Computed values

Compound & Space group & Case & Method & Result & expt. \\
\hline
aluminum niobate & C2/c & - & PET-OMAD-S (machine-learned potential) & isotropic shear modulus μ (Hill approximation) 97.28 GPa; Hill Young's modulus EH 254.8 GPa; Poisson's ratio (Hill) 0.310; speed of sound (longitudinal, polycrystalline) 8.084 km s⁻¹; polycrystalline transverse sound velocity 4.245 km s⁻¹; Debye temperature from elastic constants 669.0 K & - \\
In3BP4 & P-43m & - & PBEsol & isotropic shear modulus μ (Hill approximation) 40.99 GPa; Hill Young's modulus EH 105.4 GPa; frequency of the highest optical mode at Γ in the computed cell 543.0 cm⁻¹; mixing enthalpy with respect to F-43m InP and F-43m BP 201.8 meV/atom; Poisson's ratio (Hill) 0.286; empirical Vickers hardness estimate 6.189 GPa & - \\
germanium & - & under 6 GPa pressure & PBEsol & isotropic shear modulus μ (Hill approximation) 53.08 GPa; Hill Young's modulus EH 134.3 GPa; C11 145.1 GPa; C12 70.29 GPa; C44 67.10 GPa & Ge (Fd-3m) at ambient pressure: shear modulus = 55.7 GPa (isotropic average), C11 = 128.5 GPa (300 K), C44 = 66.66 GPa (single crystal, 298 K); Ge (diamond, Fd-3m) at ambient pressure: Young's modulus = 137.1 GPa (single crystal, in the (111) plane), C12 = 48.26 GPa (single crystal, 298 K) \\
TaSiC2 & P-4m2 & - & PET-OMAD-S (machine-learned potential) & isotropic shear modulus μ (Hill approximation) 80.40 GPa; Hill Young's modulus EH 213.7 GPa; C11 368.5 GPa; C12 87.95 GPa; C13 161.3 GPa; C33 318.9 GPa & - \\
cubic lithium antimonide & - & -2.25% [111] uniaxial strain & PBEsol & isotropic shear modulus μ (Hill approximation) 29.35 GPa; Hill Young's modulus EH 69.50 GPa; strain energy 2.784 meV/atom; tension-positive uniaxial stress -2.422 GPa; Poisson's ratio (Hill) 0.184 & - \\
ZrHfCN & P4/mmm & - & PET-OMat-S (machine-learned potential) & isotropic shear modulus μ (Hill approximation) 166.2 GPa; Hill Young's modulus EH 404.4 GPa; C11 449.8 GPa; C12 156.0 GPa; C13 103.8 GPa; C33 512.2 GPa & - \\
YScAlN3 (yttrium scandium aluminum nitride) & P3m1 & - & PBEsol & isotropic shear modulus μ (Hill approximation) 122.8 GPa; Hill Young's modulus EH 306.6 GPa; C11 372.2 GPa; C12 131.2 GPa; C13 97.87 GPa & - \\
PbSnSSe & R3m & - & PBEsol & isotropic shear modulus μ (Hill approximation) 32.11 GPa; Hill Young's modulus EH 81.12 GPa; C11 97.75 GPa; C12 29.33 GPa; C13 44.41 GPa; C33 82.30 GPa & - \\